Calculated properties

SnGe in F-43m, at 0.5 GPa | DFT-PBEsol | density of states within about 0.2 eV of the Fermi energy 0.043 states/eV per atom
AgAu3Ta4Zr4 in I4mm | DFT-PBEsol | atomic volume 18.6 Å^3/atom